Simulation summary

crystal, space group, case, method, remark, ΔEf [eV]
MoReS2Te2, Imm2, "v_S[0] center (next to 2 Mo and 1 Re), pure-element reservoirs, 24-atom supercell", DFT (PBEsol), -, 3.9
InAl3O6, R3, "v_In[0] center, pure-element reservoirs, 40-atom supercell", WC, doubtful: it includes the strain energy of another functional's geometry, 7.9
Ag3Cd, P63/mmc, "Ag_Cd[0] center, 24-site supercell, μ_Ag at the Ag-rich limit", DFT (PBE), doubtful: it includes the strain energy of another functional's geometry, -0.1
IrPdGe, P4/nmm, "v_Pd[0] center, pure-element reservoirs, 24-atom supercell", RPBE, doubtful: it includes the strain energy of another functional's geometry, 0.8
Cs3RbF4, Pm-3m, "v_F[0] center (next to 6 Cs), pure-element reservoirs, 32-atom supercell", DFT (r2SCAN), -, 6.4
AlB2-type MnB2, -, "v_B[0] center, 24-site supercell, μ_Mn at the Mn-rich limit", DFT (r2SCAN), -, 0.9
Cd5S2SeTe2, Cm, "Se_Te[0] center (site 1 of 2), pure-element reservoirs, 30-atom supercell", AM05, doubtful: it includes the strain energy of another functional's geometry, -0.4
MgScAlO4, R3m, "Sc_i[0] center, (0001) biaxial strain ε = +0.5% (indexed on the ordered crystal's axes), 28 atoms per cell, elemental reference states", PET-OMat-S (machine-learned potential), -, 5.4